[DD-r²SCAN] HfO2 (Pca21), Y on Hf's site next to interstitial H, in its lowest form at each charge (remark: not checked against measurements): lowest principal value of the elastic dipole (positive if it expands the crystal) (charge -2, Fermi level at the valence band top) = 6.8 eV, middle principal value of the elastic dipole (positive if it expands the crystal) (charge -2, Fermi level at the valence band top) = 12.4 eV, highest principal value of the elastic dipole (positive if it expands the crystal) (charge -2, Fermi level at the valence band top) = 24.9 eV
[HSE06] c-BN, In_i, in the lowest form on its migration path (remark: not checked against measurements): lowest principal value of the elastic dipole (positive if it expands the crystal) (charge +1, Fermi level at the valence band top) = 51.9 eV, middle principal value of the elastic dipole (positive if it expands the crystal) (charge +1, Fermi level at the valence band top) = 58.3 eV, highest principal value of the elastic dipole (positive if it expands the crystal) (charge +1, Fermi level at the valence band top) = 89.1 eV
[HSE06] cubic Y2O3 (Ia-3), Co on Y's site, in its lowest form at each charge (remark: the supercell may bias an open shell's anisotropy; not checked against measurements): lowest principal value of the elastic dipole (positive if it expands the crystal) (charge 0) = -14.3 eV, middle principal value of the elastic dipole (positive if it expands the crystal) (charge 0) = -11.1 eV, highest principal value of the elastic dipole (positive if it expands the crystal) (charge 0) = -9.0 eV
[r²SCAN] 4H-SiC, vanadium at the Si position, in its lowest form at each charge (remark: not checked against measurements): lowest principal value of the elastic dipole (positive if it expands the crystal) (charge -1, Fermi level at the valence band top) = 8.3 eV, middle principal value of the elastic dipole (positive if it expands the crystal) (charge -1, Fermi level at the valence band top) = 8.3 eV, highest principal value of the elastic dipole (positive if it expands the crystal) (charge -1, Fermi level at the valence band top) = 9.1 eV
[HSEsol] alpha-quartz SiO2 (P3221), Sn on Si's site next to interstitial Cu, in its lowest form at each charge (remark: not checked against measurements): lowest principal value of the elastic dipole (positive if it expands the crystal) (charge +1, Fermi level at the valence band top) = 0.8 eV, middle principal value of the elastic dipole (positive if it expands the crystal) (charge +1, Fermi level at the valence band top) = 2.5 eV, highest principal value of the elastic dipole (positive if it expands the crystal) (charge +1, Fermi level at the valence band top) = 8.9 eV
[r²SCAN] wurtzite AlN (P63mc, no. 186), (H_i–Hf_Al) defect complex, in its lowest form at each charge (remark: not checked against measurements): lowest principal value of the elastic dipole (positive if it expands the crystal) (charge 0) = 13.1 eV, middle principal value of the elastic dipole (positive if it expands the crystal) (charge 0) = 13.4 eV, highest principal value of the elastic dipole (positive if it expands the crystal) (charge 0) = 16.5 eV
[DD-r²SCAN] Si-I, (Se_Si–Se_Si) defect complex, in its lowest form at each charge: lowest principal value of the elastic dipole (positive if it expands the crystal) (charge +1, Fermi level at the valence band top) = 3.0 eV, middle principal value of the elastic dipole (positive if it expands the crystal) (charge +1, Fermi level at the valence band top) = 3.0 eV, highest principal value of the elastic dipole (positive if it expands the crystal) (charge +1, Fermi level at the valence band top) = 13.5 eV
[HSE06] zinc-blende AlAs (F-43m), Si on Al's site next to Si on Al's site, in its lowest form at each charge (remark: the pair may not be bound; not checked against measurements): lowest principal value of the elastic dipole (positive if it expands the crystal) (charge +2, Fermi level at the valence band top) = -3.8 eV, middle principal value of the elastic dipole (positive if it expands the crystal) (charge +2, Fermi level at the valence band top) = -3.6 eV, highest principal value of the elastic dipole (positive if it expands the crystal) (charge +2, Fermi level at the valence band top) = -3.4 eV
[DD-r²SCAN] sapphire (Al2O3), (V_O–Zn_Al) defect complex, in its lowest form at each charge (remark: not checked against measurements): lowest principal value of the elastic dipole (positive if it expands the crystal) (charge -1, Fermi level at the valence band top) = -0.2 eV, middle principal value of the elastic dipole (positive if it expands the crystal) (charge -1, Fermi level at the valence band top) = 4.6 eV, highest principal value of the elastic dipole (positive if it expands the crystal) (charge -1, Fermi level at the valence band top) = 10.5 eV
[DD-r²SCAN] m-ZrO2, (Si_Zr–C_O) defect complex, in its lowest form at each charge (remark: not checked against measurements): lowest principal value of the elastic dipole (positive if it expands the crystal) (charge -2, Fermi level at the valence band top) = 0.8 eV, middle principal value of the elastic dipole (positive if it expands the crystal) (charge -2, Fermi level at the valence band top) = 14.1 eV, highest principal value of the elastic dipole (positive if it expands the crystal) (charge -2, Fermi level at the valence band top) = 17.3 eV
[DD-r²SCAN] β-Ga2O3, (Sn_Ga–C_O) defect complex, in its lowest form at each charge (remark: not checked against measurements): lowest principal value of the elastic dipole (positive if it expands the crystal) (charge +1, Fermi level at the valence band top) = 0.8 eV, middle principal value of the elastic dipole (positive if it expands the crystal) (charge +1, Fermi level at the valence band top) = 17.2 eV, highest principal value of the elastic dipole (positive if it expands the crystal) (charge +1, Fermi level at the valence band top) = 19.2 eV
[DD-r²SCAN] tetragonal rutile SnO2, Ca_Sn, in its lowest form at each charge (remark: not checked against measurements): lowest principal value of the elastic dipole (positive if it expands the crystal) (charge -2, Fermi level at the valence band top) = 12.6 eV, middle principal value of the elastic dipole (positive if it expands the crystal) (charge -2, Fermi level at the valence band top) = 19.1 eV, highest principal value of the elastic dipole (positive if it expands the crystal) (charge -2, Fermi level at the valence band top) = 21.0 eV
[RPBE] fcc Ni, (V_Ni–Ti_Ni) defect complex, in the lowest form on its migration path (remark: this method missed its lab check): lowest principal value of the elastic dipole (positive if it expands the crystal) = -2.4 eV, middle principal value of the elastic dipole (positive if it expands the crystal) = -0.2 eV, highest principal value of the elastic dipole (positive if it expands the crystal) = 0.7 eV
[HSE06] rhombohedral LaAlO3, (N_O–F_O) defect complex, in its lowest form at each charge (remark: rough, as the host's stress is far from linear; not checked against measurements): lowest principal value of the elastic dipole (positive if it expands the crystal) (charge 0) = 1.1 eV, middle principal value of the elastic dipole (positive if it expands the crystal) (charge 0) = 2.9 eV, highest principal value of the elastic dipole (positive if it expands the crystal) (charge 0) = 8.3 eV
[r²SCAN] zinc-blende GaAs (F-43m), Si on Ga's site next to interstitial H, in its lowest form at each charge: lowest principal value of the elastic dipole (positive if it expands the crystal) (charge 0) = -1.1 eV, middle principal value of the elastic dipole (positive if it expands the crystal) (charge 0) = 0.1 eV, highest principal value of the elastic dipole (positive if it expands the crystal) (charge 0) = 0.1 eV
[DD-r²SCAN] wurtzite GaN, (In_Ga–B_Ga) defect complex, in its lowest form at each charge (remark: not checked against measurements): lowest principal value of the elastic dipole (positive if it expands the crystal) (charge +1, Fermi level at the valence band top) = -2.7 eV, middle principal value of the elastic dipole (positive if it expands the crystal) (charge +1, Fermi level at the valence band top) = -0.3 eV, highest principal value of the elastic dipole (positive if it expands the crystal) (charge +1, Fermi level at the valence band top) = 7.2 eV
[HSE06] diamond-cubic Ge (Fd-3m, no. 227), S_Ge, in its lowest form at each charge: lowest principal value of the elastic dipole (positive if it expands the crystal) (charge 0) = -3.1 eV, middle principal value of the elastic dipole (positive if it expands the crystal) (charge 0) = -3.1 eV, highest principal value of the elastic dipole (positive if it expands the crystal) (charge 0) = 9.5 eV
[HSE06] zinc-blende GaP, (Mg_Ga–Cd_Ga) defect complex, in its lowest form at each charge (remark: not checked against measurements): lowest principal value of the elastic dipole (positive if it expands the crystal) (charge 0) = -0.8 eV, middle principal value of the elastic dipole (positive if it expands the crystal) (charge 0) = 12.3 eV, highest principal value of the elastic dipole (positive if it expands the crystal) (charge 0) = 14.2 eV
[HSE06] HfSiO4 (I41/amd), interstitial Zn, in the lowest form on its migration path (remark: not checked against measurements): lowest principal value of the elastic dipole (positive if it expands the crystal) (charge 0) = 14.7 eV, middle principal value of the elastic dipole (positive if it expands the crystal) (charge 0) = 18.5 eV, highest principal value of the elastic dipole (positive if it expands the crystal) (charge 0) = 26.0 eV
[HSE06] cuprite (Cu2O), Na_Cu, in its lowest form at each charge (remark: not checked against measurements): lowest principal value of the elastic dipole (positive if it expands the crystal) (charge 0) = 4.6 eV, middle principal value of the elastic dipole (positive if it expands the crystal) (charge 0) = 4.6 eV, highest principal value of the elastic dipole (positive if it expands the crystal) (charge 0) = 7.0 eV
[HSE06] cubic C (Fd-3m, no. 227), (Si_C–Be_C) defect complex, in its lowest form at each charge: lowest principal value of the elastic dipole (positive if it expands the crystal) (charge -1, Fermi level at the valence band top) = 19.4 eV, middle principal value of the elastic dipole (positive if it expands the crystal) (charge -1, Fermi level at the valence band top) = 39.8 eV, highest principal value of the elastic dipole (positive if it expands the crystal) (charge -1, Fermi level at the valence band top) = 39.8 eV
[DD-r²SCAN] HfZrO4 (Pc, no. 7), (Y_Zr–W_Hf) defect complex, an ordered alloy, in its lowest form at each charge (remark: the supercell may bias an open shell's anisotropy; not checked against measurements): lowest principal value of the elastic dipole (positive if it expands the crystal) (charge 0) = 1.2 eV, middle principal value of the elastic dipole (positive if it expands the crystal) (charge 0) = 2.6 eV, highest principal value of the elastic dipole (positive if it expands the crystal) (charge 0) = 6.1 eV
[DD-r²SCAN] beta-Si3N4, (Mg_Si–B_Si) defect complex, in its lowest form at each charge (remark: the pair may not be bound; not checked against measurements): lowest principal value of the elastic dipole (positive if it expands the crystal) (charge -3, Fermi level at the valence band top) = 1.3 eV, middle principal value of the elastic dipole (positive if it expands the crystal) (charge -3, Fermi level at the valence band top) = 9.1 eV, highest principal value of the elastic dipole (positive if it expands the crystal) (charge -3, Fermi level at the valence band top) = 10.1 eV
[r²SCAN] hexagonal La2O3 (P-3m1), Ge on La's site next to interstitial O, in its lowest form at each charge (remark: not checked against measurements): lowest principal value of the elastic dipole (positive if it expands the crystal) (charge -1, Fermi level at the valence band top) = 0.4 eV, middle principal value of the elastic dipole (positive if it expands the crystal) (charge -1, Fermi level at the valence band top) = 0.9 eV, highest principal value of the elastic dipole (positive if it expands the crystal) (charge -1, Fermi level at the valence band top) = 8.0 eV